Calculated properties

| crystal | symmetry | system | functional | remark | result |
|---|---|---|---|---|---|
| MoS2 | P63/mmc | Cl migration by the interstitial mechanism, bulk 2H, charge -1 | HSE | r2SCAN's barrier changed by -0.26 eV from the smaller supercell to the larger, so it may not be converged in the cell's size | migration barrier (within the (0 0 1) plane) 1.27 eV |
| Y$_3$ScO$_6$ | Ia$\bar{3}$ | vacancy-mediated oxygen self-diffusion, ion charge: -2, path: the easiest | r²SCAN on a learned potential's paths | - | migration barrier 1.02 eV |
| La2O3 | - | La migration by the vacancy mechanism, hexagonal, charge -3 | CCSD(T) embedded in RPA+ | not checked against measurements | migration barrier (one hop, over the shortest distance, 3.77 Å) 2.14 eV |
| tetragonal strontium titanium oxide | I4/mcm | migration of the gold interstitial, 3+ charge state | r²SCAN | r2SCAN's barrier changed by -0.31 eV from the smaller supercell to the larger, so it may not be converged in the cell's size | migration barrier (in all three dimensions) 2.95 eV |
| wurtzite aluminum nitride | - | migration of the potassium interstitial, 1+ charge state | RPA+ on r²SCAN's orbitals | r2SCAN's barrier changed by +0.34 eV from the smaller supercell to the larger, so it may not be converged in the cell's size; this method missed its lab check | migration barrier (within the (0 0 1) plane) 1.03 eV |
| orthorhombic nickel monosilicide | Pnma | V$_\text{Ni}$-mediated Ru$_\text{Ni}$ diffusion | r²SCAN | - | migration barrier (along [1 0 0]) 2.96 eV; top of the highest hop in which the guest moves 2.96 eV; upper bound on the migration barrier (in all three dimensions) 2.96 eV |
| Ca$_5$Pt$_2$ | C2/c | vacancy-mediated calcium self-diffusion, path: the easiest | r²SCAN on a learned potential's paths | - | migration barrier 0.50 eV |
| Ru7IrO16 | Immm | O migration by the vacancy mechanism, path: the easiest | r²SCAN on a learned potential's paths | - | migration barrier 1.72 eV |
| zinc-blende boron nitride | - | migration of the zirconium interstitial, 4+ charge state | r²SCAN | In r2SCAN a form with the displaced host atom further from the guest, or the host further rearranged, lies up to 0.6 eV below the lowest compact form; this method missed its lab check | migration barrier (in all three dimensions) 3.83 eV |
| diamond-cubic silicon | Fd$\bar{3}$m | V$_\text{Si}$-mediated N$_\text{Si}$ diffusion, 1- charge state, unpaired electrons: 2 | HSE | - | migration barrier (in all three dimensions) 3.07 eV; top of the highest hop in which the guest moves 3.07 eV |
| Al2O3 | - | N migration by the interstitial mechanism, corundum, charge -3 | RPA+ on r²SCAN's orbitals | this method missed its lab check | migration barrier (in all three dimensions) 2.50 eV |
| rhombohedral lithium tantalate | R3c | migration of the hydrogen interstitial, 1+ charge state | HSE | - | migration barrier (along [1 -1 -1]) 0.54 eV |
| YOF | R-3m | Ag migration by the interstitial mechanism, rhombohedral, charge +1 | r²SCAN | - | migration barrier (in all three dimensions) 2.75 eV |
| Ba$_4$HfO$_6$ | R$\bar{3}$c | vacancy-mediated oxygen self-diffusion, ion charge: -2, path: the easiest | HSE06 on a learned potential's paths | - | migration barrier 0.28 eV |
| ZnTe | F-43m | Al migration by the interstitial mechanism, zinc-blende, charge +1 | r²SCAN | - | migration barrier (in all three dimensions) 1.14 eV |
| wurtzite zinc(II) oxide | - | V$_\text{Zn}$-mediated Al$_\text{Zn}$ diffusion, 1- charge state | RPA+ on HSE06's orbitals | this method missed its lab check | migration barrier (within the (0 0 1) plane) 1.85 eV |
| hcp cobalt | P6$_3$/mmc | migration of the boron interstitial | r²SCAN | In r2SCAN this host's supercell distorts by itself, as its close-packed layers shift by about 0.02 Å into pairs, which gains about 0.3 eV | migration barrier (within the (0 0 1) plane) 0.89 eV; upper bound on the migration barrier (in all three dimensions) 1.36 eV |
| Ca5Sn2As6 | Pbam | Ca migration by the interstitial mechanism, charge: 2, path: the easiest | r²SCAN+rVV10 on a learned potential's paths | - | migration barrier 0.76 eV |
| GaP | F-43m | Ni migration by the interstitial mechanism, zinc-blende, charge 0 | r²SCAN | - | migration barrier (in all three dimensions) 0.66 eV |
| 4H-silicon carbide | - | migration of the platinum interstitial, neutral charge state | RPA+ on HSE06's orbitals | this method missed its lab check | migration barrier (within the (0 0 1) plane) 0.87 eV |
| bixbyite scandium(III) oxide | Ia$\bar{3}$ | V$_\text{Sc}$-mediated Zr$_\text{Sc}$ diffusion, 2- charge state | r²SCAN | - | migration barrier (in all three dimensions) 2.93 eV; top of the highest hop in which the guest moves 2.93 eV |
| zircon-type ZrSiO$_4$ | - | migration of the hydrogen interstitial, 1- charge state | HSE | this method missed its lab check | migration barrier (in all three dimensions) 0.41 eV |
| zircon-type hafnium orthosilicate | I4$_1$/amd | migration of the gold interstitial, 1- charge state | HSE | - | migration barrier (along [0 0 1]) 0.52 eV |
| zinc-blende gallium(III) arsenide | - | migration of the hydrogen interstitial, 1+ charge state | RPA+ on r²SCAN's orbitals | - | migration barrier (in all three dimensions) 0.71 eV |